{"compound": "SnTiLi8O8", "space_group": "No. 38", "method": "LDA", "remark": "doubtful", "hole mass (harmonic mean over directions) [m_e]": 2.281}
{"compound": "C22H18B2", "space_group": "No. 14", "method": "r2SCAN+D3(BJ)", "remark": "doubtful: the cell isn't fully relaxed", "hole mass (harmonic mean over directions) [m_e]": 3.083}
{"compound": "ZnSrGe2O6", "space_group": "No. 148", "method": "r²SCAN", "hole mass (harmonic mean over directions) [m_e]": 2.245, "shear modulus (Hill average) [GPa]": 55.72, "Young's modulus (Hill average) [GPa]": 144.3, "elastic constant C11 [GPa]": 280.9, "elastic constant C12 [GPa]": 99.40}
{"compound": "moganite (SiO2)", "space_group": "C2/c", "system": "+1.6% biaxial strain in the (010) plane", "method": "GGA-PBEsol", "remark": "doubtful", "hole mass (harmonic mean over directions) [m_e]": 3.362}
{"compound": "SnPbS2", "space_group": "No. 38", "method": "optB86b-vdW", "remark": "doubtful", "hole mass (harmonic mean over directions) [m_e]": 0.215}
{"compound": "Mg2HgSe2Te", "space_group": "Cm", "method": "optB88-vdW", "remark": "doubtful", "hole mass (harmonic mean over directions) [m_e]": 0.330}
{"compound": "Xe", "space_group": "Im-3m", "system": "+3.6% shear strain between [001] and [110]", "method": "MGGAC", "remark": "doubtful", "hole mass (harmonic mean over directions) [m_e]": 2.285}
{"compound": "tetragonal SrHfO3", "space_group": "I4/mcm", "system": "+1.5% uniaxial strain along [110]", "method": "SCAN+rVV10", "remark": "doubtful", "hole mass (harmonic mean over directions) [m_e]": 2.195}
{"compound": "Zr3Hf3Y4O18", "space_group": "No. 8", "system": "pressure: 2.5 GPa", "method": "GGA-PBEsol", "hole mass (harmonic mean over directions) [m_e]": 1.252}
{"compound": "C10H14MgN4O8", "space_group": "No. 2", "system": "pressure: 2 GPa", "method": "r2SCAN+D3(BJ)", "remark": "doubtful", "hole mass (harmonic mean over directions) [m_e]": 7.920}
{"compound": "SrIn2O4 (strontium indate)", "space_group": "No. 40", "system": "+0.75% equibiaxial strain in (001)", "method": "r²SCAN", "hole mass (harmonic mean over directions) [m_e]": 1.264, "energy relative to the unstrained cell [meV/atom]": 0.533, "mean in-plane stress, positive in tension [GPa]": 0.839}
{"compound": "CuAu-type GaInP2", "method": "LDA", "hole mass (harmonic mean over directions) [m_e]": 0.143}
{"compound": "SbNO", "space_group": "No. 24", "method": "r²SCAN", "hole mass (harmonic mean over directions) [m_e]": 3.088}
{"compound": "C10H10O4S2", "space_group": "No. 2", "system": "pressure: 6 GPa", "method": "MGGAC", "hole mass (harmonic mean over directions) [m_e]": 1.125}
{"compound": "RbLi2BrCl2", "space_group": "Immm", "system": "+0.8% uniaxial strain along [010]", "method": "HSE", "remark": "doubtful", "hole mass (harmonic mean over directions) [m_e]": 1.501}
{"compound": "IrLaH6", "space_group": "No. 166", "method": "GGA-PBEsol", "hole mass (harmonic mean over directions) [m_e]": 0.424, "shear modulus (Hill average) [GPa]": 48.86, "Young's modulus (Hill average) [GPa]": 120.4, "elastic constant C11 [GPa]": 156.3, "elastic constant C12 [GPa]": 40.94, "elastic constant C13 [GPa]": 41.94}
{"compound": "Sb3Cl14Br", "space_group": "I4/m", "system": "on the lattice of P3Cl14Br", "method": "HSE", "remark": "doubtful", "hole mass (harmonic mean over directions) [m_e]": 1.604}
{"compound": "ScSb3Se4Te2", "space_group": "No. 8", "method": "rev-vdW-DF2", "remark": "doubtful", "hole mass (harmonic mean over directions) [m_e]": 0.343}
{"compound": "Al4Ga4TeSe7", "space_group": "No. 156", "system": "-0.75% equibiaxial strain in (0001)", "method": "r2SCAN+D3(BJ)", "hole mass (harmonic mean over directions) [m_e]": 0.278, "energy relative to the unstrained cell [meV/atom]": 1.194, "mean in-plane stress, positive in tension [GPa]": -0.928}
{"compound": "Sn4TeS7", "space_group": "No. 156", "system": "+1.5% equibiaxial strain in (0001)", "method": "r2SCAN+rVV10", "remark": "doubtful", "hole mass (harmonic mean over directions) [m_e]": 0.542}
{"compound": "Cd2SrF6", "space_group": "No. 12", "method": "r²SCAN", "remark": "doubtful", "hole mass (harmonic mean over directions) [m_e]": 5.097}
{"compound": "Pb2Sn2SSe3", "space_group": "No. 156", "system": "pressure: 3 GPa", "method": "TASK", "hole mass (harmonic mean over directions) [m_e]": 0.233}
{"compound": "C12H16CdN2O8", "space_group": "No. 12", "system": "pressure: 1.5 GPa", "method": "HSE06+D3(BJ)", "remark": "doubtful", "hole mass (harmonic mean over directions) [m_e]": 4.064}
{"compound": "Ca2TeF2", "space_group": "P-3m1", "system": "-1% biaxial strain in the (11-20) plane", "method": "vdW-DF2", "remark": "doubtful", "hole mass (harmonic mean over directions) [m_e]": 0.700}
{"compound": "BiHgSrNa", "space_group": "No. 216", "method": "r²SCAN", "hole mass (harmonic mean over directions) [m_e]": 0.272}
{"compound": "NbNaS2", "space_group": "No. 187", "method": "r2SCAN+D3(BJ)", "hole mass (harmonic mean over directions) [m_e]": 0.644}
{"compound": "C7H6N2", "space_group": "No. 4", "system": "pressure: 1 GPa", "method": "rVV10", "remark": "doubtful", "hole mass (harmonic mean over directions) [m_e]": 5.152}
{"compound": "C3H12AlN", "space_group": "No. 160", "system": "cell parameters taken from C3H12GaN", "method": "r2SCAN+D3(BJ)", "remark": "doubtful", "hole mass (harmonic mean over directions) [m_e]": 3.310}
{"compound": "Sc3Al2N5", "space_group": "I-4m2", "method": "r²SCAN", "hole mass (harmonic mean over directions) [m_e]": 1.841}
{"compound": "SnCd4SiO8", "space_group": "No. 10", "method": "LAK", "hole mass (harmonic mean over directions) [m_e]": 5.859}
{"compound": "PbHg3Te4", "space_group": "R3m", "method": "LAK", "remark": "doubtful: the gap is so narrow that the bands may be inverted", "hole mass (harmonic mean over directions) [m_e]": 0.131}
{"compound": "Li3VO4 (lithium orthovanadate)", "space_group": "No. 13", "method": "GGA-PBEsol", "hole mass (harmonic mean over directions) [m_e]": 1.341}